Computed values

When monoclinic CuTlRbCl4 (space group P21/m) is calculated with r2SCAN+U+rVV10, the electrons per atom (filled shells, Rb 4p) is 6.0, the band centre from the valence band top (filled shells, Rb 4p) is -8.97 eV, the electrons per atom (filled shells, Tl 6s) is 1.9, the band centre from the valence band top (filled shells, Tl 6s) is -2.80 eV, the electrons per atom (filled shells, Tl 6p) is 0.7 and the electrons per atom (filled shells, Cu 3d) is 9.3.